{"compound": "Ga-Zn-O in the amorphous phase (Ga:Zn at. ratio 1:2)", "system": "Ga atom (bonded to 4 O; 3.65 Å from the defect) at an O vacancy (charge +2; the missing O was bonded to 1 Ga and 2 Zn; nearest metals Zn at 2.1 Å, Ga at 2.5 Å, Zn at 2.5 Å, Ga at 2.6 Å and Ga at 3.7 Å)", "method": "HSE06 on r2SCAN geometries", "remark": "such values missed their lab check; a learned potential made the glass", "⁷¹Ga NMR quadrupolar coupling parameter C_Q [MHz]": 14.1}
{"compound": "CH3N(C)CHCH2N(CH2)CH2* dissociation into CH3N(C)CHCH2* and CH2NCH2* on the Al/Co-terminated CoAl(110) surface", "method": "optB88-vdW//rev-vdW-DF2", "remark": "the same calculation in rev-vdW-DF2 missed its lab check", "activation energy from the adsorbed reactant [eV]": 0.85}
{"compound": "coincidence interface of RuAl(110) with Ti(0001)", "system": "CSL-type match of 10:18 surface cells, in-plane rotation 5.3°, Ti strain -2.2% and -4.2%", "method": "RPBE", "remark": "the same calculation in r2SCAN missed its lab check; an idealized interface; the partner is strained, as a thick film wouldn't be; its electronic or magnetic state is unsure", "work of adhesion, W_ad [J/m2]": 4.19}
{"compound": "polar o-HfO2 (011) (bulk Pmn2_1, free-standing slab, 5 cation layers)", "system": "hkl for a 3.4 × 5.1 × 3.8 Å cell, ε_biax = +1.5%, bare", "method": "PBEsol on r2SCAN+rVV10 geometries", "remark": "not checked against measurements", "energy of the equally strained parent crystal relative to the unstrained bulk monoclinic (P21/c) phase [meV per cation]": 130.4, "vacuum level difference between the polar faces (positive minus negative) [eV]": 0.00}